Computed values

Calculations on VCl<sub>4</sub> + SiH<sub>4</sub> → V(SiH<sub>3</sub>)Cl<sub>3</sub> + HCl (silylation, gas phase) with CCSD(T)//ωB97X-D3(BJ) (remark: not checked against measurements; its basis overbinds saddles with such heavy atoms, so the barrier is probably too low) yield an activation enthalpy at 298 K (from separated reactants, doublet path) of 158.6 kJ/mol.
With r2SCAN-D4//ωB97X-D3(BJ), we obtain for the gas-phase oxidative addition Ir(hfac)(CO) + CH3CH2I → Ir(C2H5)(hfac)I(CO) (hfac: hexafluoroacetylacetonate) (remark: the same calculation in ωB97M-V missed its lab check on activation energies; backside and radical paths weren't searched) an activation enthalpy at 298 K (from separated reactants, singlet path) of -85.4 kJ/mol.
Calculations on the gas-phase oxygen transfer NbCp(CO)3 + N2O → NbOCp(CO)3 + N2 with ωB97M-V//ωB97X-D3(BJ) (remark: this method missed its lab check on activation energies; a far lower saddle may exist) yield an activation enthalpy at 298 K (from separated reactants, singlet path) of -48.0 kJ/mol.
Calculations on the gas-phase protolysis Ru(OH)2Cl2 + H2O → Ru(OH)3Cl + HCl with CCSD(T)//ωB97X-D3(BJ) (remark: the same calculation in ωB97M-V missed its lab check on activation energies; the saddle lies below the separated products; its basis overbinds saddles with such heavy atoms, so the barrier is probably too low) yield an activation enthalpy at 298 K (from separated reactants, singlet path) of -10.7 kJ/mol.
Calculations on the gas-phase oxidative addition Rh(C2H4)(acac) + CH4 → RhH(C2H4)(acac)(CH3) (acac: acetylacetonate) with PBE0-D3(BJ)//ωB97X-D3(BJ) (remark: the same calculation in ωB97M-V missed its lab check on activation energies; the saddle lies below the product) yield an activation enthalpy at 298 K (from separated reactants, singlet path) of -15.7 kJ/mol.
Calculations on the protolysis reaction CH<sub>3</sub>OH + SiH<sub>2</sub>(N(CH<sub>3</sub>)<sub>2</sub>)(OCH<sub>3</sub>) → H<sub>2</sub> + SiH(N(CH<sub>3</sub>)<sub>2</sub>)(OCH<sub>3</sub>)<sub>2</sub> in the gas phase with ωB97M-V//ωB97X-D3(BJ) (remark: this method missed its lab check on activation energies) yield an activation enthalpy at 298 K (from separated reactants, singlet path) of 99.7 kJ/mol.
Calculations on the gas-phase protolysis Ti(N(CH3)2)2Cl2 + HI → Ti(N(CH3)2)Cl2I + HN(CH3)2 with PW6B95-D3(BJ)//ωB97X-D3(BJ) (remark: the same calculation in ωB97M-V missed its lab check on activation energies) yield an activation enthalpy at 298 K (from separated reactants, singlet path) of -12.5 kJ/mol.
Calculations on the gas-phase ligand-exchange reaction Pt(CH<sub>3</sub>)<sub>2</sub>(CO)<sub>2</sub> + SiCl(CH<sub>3</sub>)<sub>3</sub> → Pt(CH<sub>3</sub>)Cl(CO)<sub>2</sub> + Si(CH<sub>3</sub>)<sub>4</sub> with r2SCAN-D4//ωB97X-D3(BJ) (remark: not checked against measurements) yield an activation enthalpy at 298 K (from separated reactants, singlet path) of 200.9 kJ/mol.
With ωB97M-V//ωB97X-D3(BJ), we obtain for the gas-phase ligand exchange AlH(CH3)Cl + SiH4 → AlH2Cl + SiH3CH3 (remark: not checked against measurements) an activation enthalpy at 298 K (from separated reactants, singlet path) of 100.6 kJ/mol.
Calculations on the gas-phase ligand exchange RuOF4 + SiCl4 → RuOClF3 + SiCl3F with r2SCAN-D4//ωB97X-D3(BJ) (remark: not checked against measurements) yield an activation enthalpy at 298 K (from separated reactants, singlet path) of 47.7 kJ/mol.
Calculations on the gas-phase conversion of Ta(CH<sub>3</sub>)<sub>3</sub>Cl<sub>2</sub> to Ta(CH<sub>3</sub>CH<sub>2</sub>O)(CH<sub>3</sub>)<sub>3</sub>Cl via protonolysis by CH<sub>3</sub>CH<sub>2</sub>OH with release of HCl with PW6B95-D3(BJ)//ωB97X-D3(BJ) (remark: the same calculation in ωB97M-V missed its lab check on activation energies) yield an activation enthalpy at 298 K (from separated reactants, singlet path) of 15.7 kJ/mol.
Calculations on the gas-phase oxidative addition CoH(PF3)3 + CH3CH2I → CoH(C2H5)I(PF3)3 with PBE0-D3(BJ)//ωB97X-D3(BJ) (remark: the same calculation in ωB97M-V missed its lab check on activation energies; backside and radical paths weren't searched) yield an activation enthalpy at 298 K (from separated reactants, singlet path) of 33.3 kJ/mol.
Calculations on the gas-phase protolysis SiH(N(CH3)2)3 + HI → SiI(N(CH3)2)3 + H2 with ωB97M-V//ωB97X-D3(BJ) (remark: this method missed its lab check on activation energies; a far lower saddle may exist) yield an activation enthalpy at 298 K (from separated reactants, singlet path) of 108.5 kJ/mol.
Calculations on the gas-phase ligand exchange WBr5 + SiH(CH3)3 → WHBr4 + SiBr(CH3)3 with r2SCAN-D4//ωB97X-D3(BJ) (remark: not checked against measurements; strong spin-orbit coupling is left out) yield an activation enthalpy at 298 K (from separated reactants, doublet path) of 24.6 kJ/mol.
Calculations on the gas-phase protolysis SiH2ClCH3 + H2 → SiH3Cl + CH4 with PW6B95-D3(BJ)//ωB97X-D3(BJ) (remark: the same calculation in ωB97M-V missed its lab check on activation energies) yield an activation enthalpy at 298 K (from separated reactants, singlet path) of 269.5 kJ/mol.
With r2SCAN-D4//ωB97X-D3(BJ), we obtain for the gas-phase ligand exchange ScCl3 + Si(CH3)3(N(CH3)2) → Sc(N(CH3)2)Cl2 + SiCl(CH3)3 (remark: not checked against measurements; the saddle lies below the separated products) an activation enthalpy at 298 K (from separated reactants, singlet path) of 4.2 kJ/mol.
With PBE0-D3(BJ)//ωB97X-D3(BJ), we obtain for SiH(CH<sub>3</sub>)<sub>3</sub> + SiHCl → CH<sub>3</sub>SiH(CH<sub>3</sub>)SiHClCH<sub>3</sub> (insertion, gas phase) (remark: the same calculation in ωB97M-V missed its lab check on activation energies) an activation enthalpy at 298 K (from separated reactants, singlet path) of 44.6 kJ/mol.
Calculations on the gas-phase conversion of HfCl<sub>4</sub> to Hf(PH<sub>2</sub>)Cl<sub>3</sub> via protonolysis by PH<sub>3</sub> with release of HCl with r2SCAN-D4//ωB97X-D3(BJ) (remark: the same calculation in ωB97M-V missed its lab check on activation energies; the saddle lies below the separated products) yield an activation enthalpy at 298 K (from separated reactants, singlet path) of 131.4 kJ/mol.
Calculations on the gas-phase conversion of WCl<sub>4</sub>I to WCl<sub>3</sub>I<sub>2</sub> via protonolysis by HI with release of HCl with PBE0-D3(BJ)//ωB97X-D3(BJ) (remark: the same calculation in ωB97M-V missed its lab check on activation energies; strong spin-orbit coupling is left out) yield an activation enthalpy at 298 K (from separated reactants, doublet path) of 2.8 kJ/mol.
Calculations on the gas-phase protolysis Pt(CH3)2(NH2)Cp + NH3 → Pt(CH3)(NH2)2Cp + CH4 with PBE0-D3(BJ)//ωB97X-D3(BJ) (remark: the same calculation in ωB97M-V missed its lab check on activation energies) yield an activation enthalpy at 298 K (from separated reactants, singlet path) of 155.0 kJ/mol.
With r2SCAN-D4//ωB97X-D3(BJ), we obtain for the protonolysis channel of the gas-phase RuCl4 + (CH3)2NNH2 reaction leading to Ru(CH3N(CH3)NH)Cl3 + HCl (remark: the same calculation in ωB97M-V missed its lab check on activation energies; the saddle lies below the separated products; a ground state's spin is unsure) an activation enthalpy at 298 K (from separated reactants, singlet path) of -70.1 kJ/mol.
Calculations on the gas-phase silylation MoH2Cp2 + SiHCl3 → MoH(SiCl3)Cp2 + H2 with PBE0-D3(BJ)//ωB97X-D3(BJ) (remark: not checked against measurements; part of the path wasn't followed, so the barrier may be higher) yield an activation enthalpy at 298 K (from separated reactants, singlet path) of 139.2 kJ/mol.
Calculations on the gas-phase protolytic release of MeCpH from (MeCp)Rh(chd) by N<sub>2</sub>H<sub>4</sub>, leaving Rh(NH<sub>2</sub>NH)(chd) (MeCpH: 1-methylcyclopentadiene, chd: 1,3-cyclohexadiene) with r2SCAN-D4//ωB97X-D3(BJ) (remark: the same calculation in ωB97M-V missed its lab check on activation energies; the saddle lies below the separated products) yield an activation enthalpy at 298 K (from separated reactants, singlet path) of 114.9 kJ/mol.
Calculations on the gas-phase conversion of Nb(CH<sub>3</sub>)<sub>3</sub>Cl<sub>2</sub> to Nb(CH<sub>3</sub>O)(CH<sub>3</sub>)<sub>2</sub>Cl<sub>2</sub> via protonolysis by CH<sub>3</sub>OH with release of CH<sub>4</sub> with ωB97M-V//ωB97X-D3(BJ) (remark: this method missed its lab check on activation energies) yield an activation enthalpy at 298 K (from separated reactants, singlet path) of 30.5 kJ/mol.